DFT results

| compound | symmetry | method | net magnetic moment μ [μ_B/atom] |
|---|---|---|---|
| MgBe2(PO4)2 | No. 81 | HSE06 | 0.00 |